Computed values

Calculations on Sr2CaSbO6 (C2/m) with HSE06 yield a maximum absolute local magnetic moment on O (atomic-sphere integration) of 0.26 Bohr magnetons.
With HSE06, we obtain for triclinic Cr1 F2 Li1 O8 P2 V1 (No. 1) a maximum absolute local magnetic moment on Cr (atomic-sphere integration) of 2.42 Bohr magnetons and a maximum absolute local magnetic moment on V (atomic-sphere integration) of 0.79 Bohr magnetons.